Computed values

Q: What does the study of adsorption in HSE06+D4 (starting from r2SCAN+rVV10's structures) give for a (010)-oriented AgSn$_2$Sb$_3$ surface (Cc)?
A: The COOH adsorption energy (HSE06+D4) is -0.62 eV, the HCOO adsorption energy (HSE06+D4) is -1.23 eV and the COOH adsorption energy minus HCOO adsorption energy using HSE06 with Grimme's D4 dispersion correction is 0.613 eV.

Q: What does the study of adsorption in HSE06+D4 (starting from r2SCAN's structures) give for the (100) surface of Li3CuAg4 (I4/mmm)?
A: The COOH adsorption energy (HSE06+D4) is -1.31 eV, the COOH adsorption energy minus HCOO adsorption energy using HSE06 with Grimme's D4 dispersion correction is 1.43 eV and the HCOO adsorption energy (HSE06+D4) is -2.74 eV.

Task: estimate the the study of adsorption in HSE06+D4 (starting from r2SCAN's structures) result for a (021)-oriented LiNiCu$_2$ surface (Cmmm).
Answer: COOH adsorption energy (HSE06+D4) -2.38 eV, COOH adsorption energy minus HCOO adsorption energy using HSE06 with Grimme's D4 dispersion correction 0.32 eV and HCOO adsorption energy (HSE06+D4) -2.70 eV

Q: What does the study of adsorption in HSE06+D4 (starting from r2SCAN+rVV10's structures) give for a (010)-oriented AgSn$_2$As$_3$ surface (Cc)?
A: The COOH adsorption energy (HSE06+D4) is -0.72 eV, the COOH adsorption energy minus HCOO adsorption energy using HSE06 with Grimme's D4 dispersion correction is 0.31 eV and the HCOO adsorption energy (HSE06+D4) is -1.03 eV.

Task: estimate the the study of adsorption in HSE06+D4 (starting from r2SCAN+rVV10's structures) result for a (101)-oriented Na$_2$AgSn$_2$ surface (I4$_1$/amd).
Answer: COOH adsorption energy (HSE06+D4) -1.23 eV, HCOO adsorption energy (HSE06+D4) -2.15 eV and COOH adsorption energy minus HCOO adsorption energy using HSE06 with Grimme's D4 dispersion correction 0.922 eV